r2SCAN+rVV10 run on barium cerium oxide(110) surface (space group No. 221) finished: E_surf = 0.88 J/m²
DFT-r2SCAN run on NaBi₄Cu₃W₈O₃₂(013) surface (space group No. 2) finished: E_surf = 0.48 J/m²
DFT-r2SCAN run on half-Heusler ZrPdSn(100) surface (remark: may be polar) finished: E_surf = 1.74 J/m²
DFT-r2SCAN run on Y2In (space group P63/mmc), (011) surface finished: E_surf = 1.12 J/m²
r2SCAN+rVV10 run on hafnium dodecaboride(110) surface (space group No. 225) (remark: perhaps lowered by a distortion) finished: E_surf = 2.81 J/m²
DFT-r2SCAN run on β′-MoO3 (space group P21/c), (001) surface finished: E_surf = 0.29 J/m²
DFT-r2SCAN run on In₂SeS₂(112̄0) surface (space group No. 169) finished: E_surf = 0.41 J/m²
DFT-r2SCAN run on Mn3Ga4 (space group C2/m), (11-3) surface finished: E_surf = 1.11 J/m²
r2SCAN+rVV10 run on KGe3AsP2 (space group Pmc21), (011) surface (remark: perhaps lowered by a distortion) finished: E_surf = 0.58 J/m²
DFT-r2SCAN run on Y2NiRuO6 (space group P21/c), (111) surface finished: E_surf = 1.51 J/m²
DFT-r2SCAN run on β-Nb2N (space group P-31m), (20-21) surface finished: E_surf = 2.75 J/m²
DFT-r2SCAN run on terbium orthoarsenate(100) surface (space group No. 141) finished: E_surf = 0.72 J/m²